ωB97M-V/SMD//B3LYP-D4 predicts that the Si–O bond-breaking reaction of the HF<sub>2</sub>⁻ anion with the aluminum silicate cluster SiF<sub>3</sub>-OAl(OH)<sub>2</sub>(H<sub>2</sub>O) in water (explicit solvation by 3 further H2O, 1 mol/L etchant, second pathway other than the lowest identified, proceeding associatively) (remark: this method missed its lab check; the metal has fewer neighbors than in many solids, so may react far more easily than its film; the metal may hold too few waters; forms with a further bridge, which can be much lower, were left out) has a Gibbs energy of activation at 25 °C taken as the largest increase from the reactants or any preceding minimum of 58.0 kJ/mol.
rev-vdW-DF2 gives Al(EtCp)Cl2 adsorbed on Al/Ru-terminated RuAl(110) (remark: an adsorbate's ring lies on the surface, and has nearly left its metal) an internal Al-Cl bond length of the adsorbate of 2.21 Å.
r2SCAN+rVV10 predicts that the reaction BH3(g) → BH2* + H* (dissociative adsorption) at two bonded surface atoms (bare C and bare C) on (110) surface of diamond covered with hydrogen except at the reaction site (lateral cell area of 1.07 nm²) has a zero-point vibrational energy (ZPVE) correction to the barrier height, measured from the adsorbed state of -0.01 eV, a zero-point energy correction to the transition-state energy relative to the separated reactants of 0.13 eV, a zero-point vibrational energy (ZPVE) correction to the adsorption energy of the reactant before it reacts of 0.14 eV and a difference in zero-point energy between the product and the separated reactants (product minus reactants) of 0.28 eV.
r2SCAN+rVV10 gives Hf<sub>0.5</sub>Zr<sub>0.5</sub>O<sub>2</sub>:Al,F (P21/c monoclinic) with 6.25% cation-site Al and 3.12% anion-site F (zero pressure, one Hf<sub>15</sub>Zr<sub>15</sub>Al<sub>2</sub>O<sub>62</sub>F<sub>2</sub> SQS) an Al effective coordination number of 5.4, a mean bond length at Al sites of 1.932 Å, a Hf effective coordination number of 6.6, a mean bond length at Hf sites of 2.122 Å, a Zr effective coordination number of 6.6 and a mean bond length at Zr sites of 2.131 Å.
r2SCAN meta-GGA gives vacancy-mediated Pt diffusion in NbB<sub>2</sub> (space group P6/mmm) (substituting for Nb, as a complex with a vacant Nb site) (remark: not checked against measurements; the ideal crystal is unstable in this method) an E<sub>b</sub>(solute–vacancy), with E<sub>b</sub> > 0 for attraction of 0.57 eV.
r2SCAN meta-GGA gives an O atom (bonded to 2 In and 2 Zn; 2.79 Å from the defect) at interstitial H (charge -1; as H on metal; nearest metals Zn at 1.7 Å, Zn at 1.7 Å, Zn at 2.1 Å, In at 3.4 Å and Zn at 3.5 Å) in amorphous In-Zn oxide (In:Zn = 1:1) (remark: such values missed their lab check; a learned potential made the glass; usually not the lowest form at this charge; includes a lasting rearrangement of the glass) a nuclear quadrupole coupling constant C_Q of ¹⁷O of 3.37 MHz and a quadrupole asymmetry parameter η of 0.64.
PBEsol on HSE06 geometries gives the complex formed by Al at the Si position and Al at the Si position in zircon-type ZrSiO<sub>4</sub> (charge -1, spin 1/2, about Cs symmetry, nucleus: Al with 4 O at 1.70 to 1.81 Å, part of the defect, 1.81 Å from the atom with the most spin) (remark: this charge is never the stable one; the isotropic part lacks core polarization) a ²⁷Al isotropic hyperfine coupling constant of -17.1 MHz and a ²⁷Al dipolar hyperfine coupling b (A<sub>∥</sub> = a<sub>iso</sub> + 2b) of 0.75 MHz.
rev-vdW-DF2 gives the band of the Al-O stretch of OH bonded to two Al and Hf (one mode per cell) at the reacting site before the step O-H* + O-Hf(OH)3* → (O)2Hf(OH)2* + H2O (earlier: HfCl4 binds at O-H and loses Cl as HCl, then H2O replaces the grafted group's Cl with OH, releasing HCl (three times)) on hydroxylated α-Al2O3(0001), with 15.3 bridging OH per nm² (1.4 nm² cell) (remark: such values missed their lab check in r2SCAN+rVV10; less sure, as it couples to atoms that were held) an ω<sub>harm</sub> of 643 cm^-1.
a mean-field microkinetic model on RPBE//rev-vdW-DF2 (worse than guessing on published processes) gives thermal ALD of HfSi on Si-terminated HfSi(210) (axes b < c < a) from HfCpCl3, then SiH4, then H2 (doses: 10 Pa for 2 s then 100 Pa for 10 s then 100 Pa for 10 s, with 5 s purges) (remark: this model missed its lab check; the model has no sink for the precursor's carbon, so any that stays limits growth; no growth of HfSi; that may be false, as this functional puts deposition too far uphill) a net GPC (Hf, 400 °C) of 0.00 atoms/nm² and a net GPC (Si, 400 °C) of 0.00 atoms/nm².
HSE06 on r2SCAN geometries gives an O atom (of a hydroxyl; neighbours Ga at 1.96 Å (which has 6 O), In at 2.14 Å (5 O); H at 0.981 Å; 0.98 Å from the defect) at an O vacancy holding two H (charge +2; as one H on metal and a hydroxyl; the missing O was bonded to 2 In and 1 Ga; nearest metals Ga at 1.7 Å, In at 2.3 Å, In at 2.9 Å, In at 3.3 Å and Zn at 3.4 Å) in amorphous In-Ga-Zn oxide (In:Ga:Zn = 3:1:1) (remark: such values missed their lab check; a learned potential made the glass; includes a lasting rearrangement of the glass) a nuclear quadrupole coupling constant C_Q of ¹⁷O of 6.65 MHz and a quadrupole asymmetry parameter η of 0.64.
HSE06 on r2SCAN geometries gives Rh interstitial in a-Na<sub>2</sub>Si<sub>2</sub>O<sub>5</sub> (E<sub>F</sub> = (E<sub>VBM</sub> + E<sub>CBM</sub>)/2) (remark: not checked against measurements; a learned potential made the glass) a thermodynamically stable charge state of 1 e.
RPBE//r2SCAN+rVV10 predicts that the etch step (*Si)2(*SiF)SiF + F(g) → (*Si)(*SiF)SiF2 + *Si• (F• breaking the Si-Si back bond) on silicon (100)-(2×1) with a single fluorine on each dimer atom (A = 1.18 nm² per surface cell) (remark: not checked against measurements; the path was followed in a higher electronic state) has a ΔE<sub>rxn</sub> (separated reactants → product) of -3.32 eV.